First-principles data

Calculations on the transition state of the gas-phase oxidative addition Mo(EtCp)2 + CH4 → MoH(EtCp)2(CH3) (triplet channel) with ωB97X-D3(BJ) yield a breaking C–H bond length of 1.42 angstrom, a Mayer bond order (MBO) of the C–H bond being broken of 0.38, a Mo-C distance (forming bond) of 2.27 angstrom, a BO_Mayer(Mo–C) of the forming bond of 0.67, a Mo-H distance (forming bond) of 1.69 angstrom and a BO_Mayer(Mo–H) of the forming bond of 0.57.

Calculations on interstitial Ta in monoclinic ZrO2 (space group P21/c) with r²SCAN yield a r_min(Ta–O), charge state q = -1 of 2.07 angstrom.

With harmonic transition-state theory on rev-vdW-DF2, we obtain for bond scission in Si3H8* giving SiH3SiH2SiH2* + H* on Si-terminated tetragonal WSi2(112) after adsorption of an additional 14.5 Si atoms nm⁻² (1.24 nm² surface supercell) (remark: this method missed its lab check on clean surfaces' barriers; the barrier may be far too high, as the path may not begin at the reactant's lowest pose; the search may have missed a lower arrangement of the layer) a log10 of the reaction probability per gas-surface collision at 300 °C of -3.3.

With r2SCAN-D4/SMD//B3LYP-D4, we obtain for Ge–Si bond scission in aqueous GeH(SiH3)(OH)-SiH3, a molecular model of SiGe, by H2O with the aid of H3PO4 (reactants plus 3 explicit H2O, etchant conc. 1 M, direct non-adduct route) (remark: this method missed its lab check; the change with temperature is unreliable; ωB97M-V's barriers for Ge and SiGe are far above those from measured etch rates) a decadic logarithm of the Eyring–Polanyi rate per bond in s⁻¹ at 80 °C with etchant at 1 mol dm⁻³ of -12.6 and a decadic logarithm of the Eyring–Polanyi rate per bond in s⁻¹ at 160 °C with etchant at 1 mol dm⁻³ of -9.8.

Calculations on polar orthorhombic (Pca21) Hf0.5Zr0.5O2 with N on 3.12% of the anion sites and F on 3.12% of the anion sites (stress-free, one quasi-random Hf16Zr16O60N2F2 cell, single domain, axis 1 the long one and 3 along the polarization as counted from fluorite) with r2SCAN+rVV10 (remark: not checked against measurements) yield a second-order elastic constant C44 of 90 GPa, a second-order elastic constant C55 of 91 GPa and a second-order elastic constant C66 of 129 GPa.

With r²SCAN, we obtain for wurtzite CdSe (P63mc) with I on 6.25% of the Se sites (1.1×10²¹ cm⁻³) (periodic array of neutral dopants, at the undoped r2SCAN+rVV10 lattice) (remark: the same calculation in HSE06 missed its lab check) a SOC-induced change in the optical effective mass (undoped host, rigid-band approximation, same electron concentration) of 0.0 %.

Calculations on an O vacancy with added N (charge +3; 0.6 Å into the amorphous SiO2 from the interface; nearest its centre are N at 0.0 Å, O at 1.2 Å and Si at 1.9 Å) in a stack of monoclinic-phase (001) HfO2 on top of a-SiO2 with PBEsol on HSE06 geometries (remark: atoms' shifts narrowly missed their lab check; one small model of the interface; includes a wider rearrangement of the stack; atoms move off their sites; the atoms were relaxed in a higher electronic state) yield a defect-induced initial-state Si 2p core-level shift for one atom 3.5 Å from the defect center of 0.84 eV, a defect-induced initial-state Hf 4f core-level shift for one atom 3.5 Å from the defect center of 0.69 eV, a defect-induced initial-state O 1s core-level shift for one atom 3.5 Å from the defect center of 0.77 eV and a defect-induced initial-state Si 2p core-level shift for one atom 3.7 Å from the defect center of 0.82 eV.

Calculations on C_O + F near the interface of amorphous HfO2 on amorphous InGaZnO4 (6.1 Å from interface 1 on the amorphous InGaZnO4 side) with HISS (remark: one site in one model; includes a wider rearrangement of the stack; an unsure charge correction; not checked against measurements) yield a fluorine binding energy (positive when bound, relative to the free atom) for a charge-conserving reaction at q = +4 of 0.93 eV, a detachment energy of fluorine as a free atom when the Fermi level lies at the valence band edge of amorphous InGaZnO4 of 1.04 eV, a binding energy Eb referenced to an isolated F atom, positive for a bound state, for the Fermi level at the middle of the amorphous InGaZnO4 band gap of 2.82 eV and an E_bind of F (isolated-atom reference, positive = stable against loss of the atom), EF at the amorphous InGaZnO4 CBM of 4.60 eV.